First-principles data

We ran rev-vdW-DF2 on a 3-atom Ru cluster on α-cristobalite SiO2(101) with 4.9 Cl per nm² (lowest form found, unreacted with the surface) (remark: the same calculation in r2SCAN+rVV10 missed its lab check; rests on an intact structure that is metastable against reacting with the surface) and found that its E_form per atom (vs. bulk metal) is 4.26 eV and its average energy per atom needed to remove all atoms of the cluster from the surface to vacuum as free atoms is 2.90 eV.
When Nb_3 on single-layer MoTe2 (lowest-energy geometry found, no chemical reaction with the support) is calculated with rev-vdW-DF2 (remark: the same calculation in r2SCAN+rVV10 missed its lab check; the program warned about an electronic state), the E_form per atom (vs. bulk metal) is 3.09 eV and the average energy per atom needed to remove all atoms of the cluster from the surface to vacuum as free atoms is 4.26 eV.
We ran rev-vdW-DF2 on Mg_5 on clean monoclinic HfO2(-111) (lowest-energy geometry found, no chemical reaction with the support) (remark: the same calculation in r2SCAN+rVV10 missed its lab check; a cluster changed between flat and heaped in this method) and found that its E_form per atom (vs. bulk metal) is 0.38 eV, its average energy per atom needed to remove all atoms of the cluster from the surface to vacuum as free atoms is 0.99 eV and its E_3 + E_2 − EN (adsorbed clusters, N the total number of atoms) is 0.74 eV.